DFT results

DFT (LDA) predicts that a HgZnSe2(110) slab (I-42d, #122) (6.3 Å slab) has a calculated direct band gap of 1.126 eV. MACE-MPA-0 (machine-learned potential) gives Pb substituting for Bi in Ba2Bi (I4/mmm) (1 in 10) an energy of substitution of 0.96 eV. DFT (LDA) gives a HfGeO4(100) slab (P-421m, #113) (11.6 Å slab) (remark: doubtful: it includes the strain energy of another functional's geometry) a specific surface energy of 1.46 J/m2. DFT-r2SCAN gives the (11-20) surface of Mg4Ag3Sn (R-3m) (11.8 Å film) a specific surface energy of 0.73 J/m2. BLYP predicts that YGaF6 (Fm-3m, #225) has a calculated direct band gap of 6.738 eV. DFT-PBEsol predicts that Au substituting for Pt (site 2 of 2) in Pt3CuAl8 (C2/m) (1 in 9) has a lattice parameter a of 7.189 angstrom, a cell parameter along the b axis of 4.150 angstrom, a c-axis lattice parameter of 13.76 angstrom, an avg. dopant–NN distance (8 neighbors) of 2.606 angstrom and a change in average atomic volume of 0.473 %. DFT-PBEsol predicts that Ir-site Ru in IrCoNi2Al4 (R-3m, #166) (1-in-4 replacement) has an average DOS within approximately ±0.4 eV of the Fermi level of 0.534 states/eV per atom, a spin polarization near the Fermi level of -4.67 %, a total magnetization of the cell of 2.645 μ_B and a largest on-site spin moment of 0.504 μ_B. SCAN gives a LiZnPO4(100) slab (I-4, #82) (11.8 Å slab) (remark: doubtful: it includes the strain energy of another functional's geometry) a specific surface energy of 0.75 J/m2. N12-SX predicts that a (001) film of In6GaBi2 (about 8 Å thick (on the ordered crystal's own axes), with Hg for the outermost In) has a vacuum work function of 4.03 eV. vdW-DF-cx gives a slab model of the (001) surface of Mg2Sc2Zr (approximately 11 Å thick, indexed in the ordered unit cell, with Li on the outermost Mg sites) a calculated Eg of 0.00 eV. vdW-DF2 gives the (100) surface of FeRh2Pt (I-4m2) (5.7 Å film) a calculated Eg of 0.00 eV. r²SCAN+rVV10 predicts that a 2D slab of ScGeTe4 (Cmc21, #36) (1-layer) has an average DOS within approximately ±0.2 eV of the Fermi level of 0.380 states/eV per atom.